GePb₄Te₅ [I4, no. 79] / r²SCAN+rVV10 / electron effective mass 0.25 m_0
AsGe₂Sb₃Zn₂ [C2, no. 5] / MACE-MPA-0 (machine-learned potential) / V/N 27.8 Å^3/atom
ZnCdTe2 [R3m] / r²SCAN / a 4.470 Å / unit cell dimension c 22.07 Å
CdMgSe₄Zn₂ (010) surface [Cm, no. 8], film 6.2 angstroms in thickness / HSE06 / E_surf 0.40 J m⁻²
Au₃GaSn (010) surface [P2₁/m, no. 11], film 4.2 angstroms in thickness / WC (remark: doubtful: it includes the strain energy of another functional's geometry) / E_surf 0.86 J m⁻²
RbLi2F3 [I4/mmm] / PET-MAD-S 1.6 (machine-learned potential) / V/N 12.1 Å^3/atom
CCr₂ (112̄0) surface [R3̄m, no. 166], film 6.9 angstroms in thickness / PBEsol / net spin moment 0.27 μB per atom
Al₄Co₃Mn (110) surface [P4/mmm, no. 123], film 10.0 angstroms in thickness / r²SCAN / net spin moment 0.50 μB per atom
Mg2La3In [P4/mmm], (110) surface, 8.3 Å film / MS1 / mean density of states in a window of roughly ±0.2 eV centred on E_F 1.171 states/eV per atom
CdHg₂Se₄Sn [Pmn2₁, no. 31] / PBEsol (remark: without LO-TO splitting) / highest Γ-point phonon frequency 180 cm⁻¹
Au3Ag9Sn4 [P3m1] / BLYP / mean density of states in a window of roughly ±0.4 eV centred on E_F 0.352 states/eV per atom
Pd₇Rh [Fm3̄m, no. 225], neutral missing Pd atom (next to 12 Pd), Rh-rich environment, 32 atoms per supercell / MACE-MPA-0 (machine-learned potential) / E_form 1.15 eV
CaCu5-type Pt₅Sr, Ni at the Pt position (6-fold site), 1 in every 30 substituted / r²SCAN+rVV10 / mean density of states in a window of roughly ±0.4 eV centred on E_F 0.666 states/eV per atom
galena (PbS) [Fm3̄m, no. 225], Ta at the Pb position, 1 in every 16 substituted / MACE-MPA-0 (machine-learned potential) / energy of substitution 0.93 eV
IO₆PbSc (112̄0) surface [P312, no. 149], film 5.4 angstroms in thickness / PBEsol / electron affinity 5.04 eV
CoRhV₆ [Pm3̄, no. 200], neutral Co-on-vanadium antisite, 32-atom host supercell, chemical potentials taken from the elemental phases / PBEsol / E_form 0.43 eV